DFT results

Formula	System	Theory	Remark	Result
rearranged form of bare monoclinic HfO2(001), then modified (added HCl: 0.9 per nm²)	recoil ejection of HfCl from the surface, HfCl incl. shared ligands, outward surface-normal kick, 5 Hf-O, 1 Cl-Hf surface bonds, Hf 1.97 Å below the top atom, 1.06 nm² cell, 0 K	r²SCAN	not checked against measurements	ΔE for removal of neutral HfCl to infinity (all atoms frozen) 20.93 eV
(110) surface of aluminum, initially bare, with 6.7 fluorine atoms added per square nanometer	recoil ejection of F from the surface, 0.90 nm² slab at 0 K, outermost F launched along the outward normal, 1 bond to substrate Al	r²SCAN	this method missed its lab check on differences between elements' cohesive energies	vertical dissociation energy for removing a neutral fluorine atom at fixed geometry 7.23 eV
(100) surface of molybdenum, initially bare, with 2.5 chlorine atoms added per square nanometer	recoil ejection of Cl from the surface, outermost surface Cl, 2-fold coordinated to Mo, kicked straight out along the normal, lateral cell area 0.79 nm², 0 K	r²SCAN	this method missed its lab check on differences between elements' cohesive energies	vertical dissociation energy for removing a neutral chlorine atom at fixed geometry 4.70 eV
initially clean amorphous InGaZnO₄ in which O is replaced by 2 F, 0.9 per square nanometre	recoil ejection of GaF from the surface, kick along the outward normal to the group GaF as a whole with ligands that it shared with its neighbours, which has 3 Ga-O, 1 Ga-F and 1 F-In bonds to the surface and whose Ga lies 1.48 Å below the highest atom, 1.16 nm² cell at 0 K	r2SCAN+rVV10 on r2SCAN geometries	not checked against measurements; a learned potential made the glass	ΔE for removal of neutral GaF to infinity (all atoms frozen) 9.33 eV
GaAs(110), with one OH on each top Ga and one H on each top As	recoil ejection of OH from the surface, kick along the outward normal to the group OH as a whole, which has 1 O-Ga bond to the surface and whose O lies 0.49 Å below the highest atom, 1.35 nm² cell at 0 K	HSE06 on r2SCAN geometries	not checked against measurements	ΔE for removal of neutral OH to infinity (all atoms frozen) 4.19 eV
bare β-Mo2N(001)	recoil ejection of N from the surface, outermost surface N, 5-fold coordinated to Mo, kicked straight out along the normal, lateral cell area 1.44 nm², 0 K	RPBE on r2SCAN geometries	not checked against measurements	vertical dissociation energy for removing a neutral nitrogen atom at fixed geometry 7.96 eV
(100)-oriented TiN with 5.6 × 10¹⁴ hydrogen atoms/cm² added to its bare surface	recoil ejection of TiH from the surface, outward normal recoil of the whole TiH group, 4 Ti-N and 1 Ti-H bonds to the surface, Ti 2.19 Å below the highest atom, 0.71 nm² cell at 0 K	r²SCAN	not checked against measurements	ΔE for removal of neutral TiH to infinity (all atoms frozen) 7.80 eV
clean Si(100)-p(2×2) buckled-dimer surface after addition of 6.8 H atoms per nm²	recoil ejection of SiH from the surface, whole SiH group kicked along the outward surface normal, 3 Si–Si bonds to the surface, group's Si atom 1.40 Å below the topmost atom, 1.18 nm² cell, 0 K	RPBE on r2SCAN geometries	the same calculation in r2SCAN missed its lab check on differences between elements' cohesive energies	ΔE for removal of neutral SiH to infinity (all atoms frozen) 6.42 eV
Pd(111) without adsorbates	recoil ejection of Pd from the surface, outermost Pd pushed directly away from the surface along its normal, 9 Pd-Pd bonds holding it, 0.79 nm² cell at 0 K	RPBE on r2SCAN geometries	the same calculation in r2SCAN missed its lab check on differences between elements' cohesive energies	vertical dissociation energy for removing a neutral palladium atom at fixed geometry 3.88 eV
(2×1)-reconstructed Si₀.₅Ge₀.₅(100) surface with one H bonded to each dimer atom and 4.9 HCl per nm² added afterward	recoil ejection of H from the surface, H atom 1.98 Å below the topmost atom, with 1 H-Ge bond to the surface, recoil along the outward surface normal, 1.22 nm² cell, 0 K	RPBE on r2SCAN geometries	not checked against measurements	vertical dissociation energy for removing a neutral hydrogen atom at fixed geometry 3.00 eV
uncovered InP(110) substrate	recoil ejection of In from the surface, In knocked outward at 0° to the surface normal, starting 0.64 Å below the highest atom, 3 In-P bonds to the substrate, 1.47 nm² supercell at 0 K	r²SCAN	not checked against measurements	vertical dissociation energy for removing a neutral indium atom at fixed geometry 5.93 eV
Cl-covered GaN(0001), θ = 0.75 per top Ga atom	recoil ejection of Cl from the surface, 1.05 nm² slab at 0 K, outermost Cl launched along the outward normal, 1 bond to substrate Ga	r²SCAN	not checked against measurements	vertical dissociation energy for removing a neutral chlorine atom at fixed geometry 4.27 eV